MACE-MPA-0 (machine-learned potential) predicts that Fe₃Co₃Pt₂ in P4mm has a bulk modulus of 199 GPa. SevenNet-l3i5 (machine-learned potential) predicts that Sc₂Te in P6₃mc has a bulk modulus of 46 GPa. PBEsol gives YScSb in P4/nmm a bulk modulus of 76 GPa. MACE-MPA-0+D3(BJ) (machine-learned potential) gives In2Al2P3Sb in Cm a bulk modulus of 77 GPa. r2SCAN gives MnN in I4/mmm a bulk modulus of 200 GPa. MACE-MPA-0 (machine-learned potential) gives V8CrMo3 in C2/m a bulk modulus of 223 GPa. PET-OMat-S+D3(BJ) (machine-learned potential) gives MgZnHg₄S₆ in Cm a bulk modulus of 59 GPa. MACE-MPA-0 (machine-learned potential) gives Au4Cu3Hg in I4/mmm a bulk modulus of 116 GPa. HSE06 predicts that TiPt₃Li₂ in Cmmm has a bulk modulus of 146 GPa. SevenNet-0 (machine-learned potential) gives Ni₆AgCu in C2/m a bulk modulus of 177 GPa. SevenNet-l3i5 (machine-learned potential) gives Mg3PbH2 in Cmcm (remark: doubtful: it relaxed to a cell whose proportions differ from the given one's by over 8%) a bulk modulus of 32 GPa. PBEsol gives KLuO₂ in P6₃/mmc a bulk modulus of 93 GPa. PBEsol gives CaLiAs in P6̄m2 a bulk modulus of 45 GPa. r2SCAN gives NiCu₂Al₄ in Cmmm (using the IrCu₂Al₄ cell parameters) a bulk modulus of 107 GPa. vdW-DF3-opt2 predicts that LaRhP in P6₃/mmc has a bulk modulus of 121 GPa. BLYP+D3(BJ) gives CsAuC₂ in P4₂/mmc a bulk modulus of 33 GPa. PET-OMat-S (machine-learned potential) predicts that B₂Al₅As₄Sb₃ in R3m has a bulk modulus of 65 GPa. PET-MAD-S 1.6 (machine-learned potential) predicts that Ba₂Au₄CuGe₃ in P4̄m2 has a bulk modulus of 71 GPa. PBEsol predicts that ZrHfSi in I4/mmm has a bulk modulus of 136 GPa. PET-OMAD-S (machine-learned potential) gives CsCuO in I4/mmm a bulk modulus of 27 GPa. LDA gives Cd₂TeCl₂ in P3̄m1 a bulk modulus of 42 GPa. PBEsol predicts that Ag₂CdSiS₂Se₂ in C2 has a bulk modulus of 60 GPa. PET-OMat-S (machine-learned potential) predicts that HfAlNbN₃ in P3m1 has a bulk modulus of 249 GPa. vdW-DF-cx predicts that MgGeTe₂ in P4/mmm has a bulk modulus of 51 GPa.